DFT results

PET-MAD-S 1.6 (machine-learned potential) predicts that alpha-titanium [P63/mmc] has a wavenumber of the lowest-lying optical phonon at the Brillouin zone centre (negative if imaginary) of 121.0 cm^-1. DFT-PBE predicts that Be2 Pt1 Ru1 [P4/mmm] (at 8 GPa) (remark: doubtful) has a wavenumber of the lowest-lying optical phonon at the Brillouin zone centre (negative if imaginary) of 220.8 cm^-1. CHGNet 0.3.0 (machine-learned potential) predicts that Al1 Fe1 La2 O6 [P4/mmm] has a wavenumber of the lowest-lying optical phonon at the Brillouin zone centre (negative if imaginary) of -88.74 cm^-1. optB88-vdW gives As1 Cd1 Cl1 Zn1 [P3m1] a wavenumber of the lowest-lying optical phonon at the Brillouin zone centre (negative if imaginary) of 56.05 cm^-1.